Formula; Space group; Case; Functional; Result
AgPd; P3m1, trigonal; -1.2% biaxial strain in the (11-20) plane; AM05; "density of states within about 0.2 eV of the Fermi energy 0.695 states/eV per atom; average vF 4.369 10⁵ m/s; strain energy 3.030 meV per atom; average in-plane stress (σxx + σyy)/2 (tensile > 0) -2.671 GPa"
CoPtNiAl₃; Amm2, orthorhombic; -; SCAN; "density of states within about 0.2 eV of the Fermi energy 0.228 states/eV per atom; spin polarization near the Fermi level 10.38 %; maximum local spin moment 1.318 Bohr magnetons"